compound	case	theory	remark	C_Q (e²qQ/h) of ⁶⁷Zn [MHz]	asymmetry parameter η of the electric field gradient tensor
amorphous gallium-zinc oxide (1:5 Ga:Zn)	Zn atom (with a share of the trapped electrons; neighbours O at 1.94, 1.98 and 2.46 Å; nearest metal Ga at 2.42 Å; 1.51 Å from the defect) at an O vacancy with one H 2.8 Å away (charge -1; as H on metal; the missing O was bonded to 1 Ga and 2 Zn; the metals nearest to the vacant site are Zn at 1.5 Å, Ga at 1.6 Å, Zn at 1.9 Å, Zn at 3.2 Å and Zn at 3.5 Å)	HSE06 on r2SCAN geometries	such values missed their lab check; a learned potential made the glass; metals trap two of the electrons, and in HSE06 such forms are almost never as stable as charge +1	24.8	0.04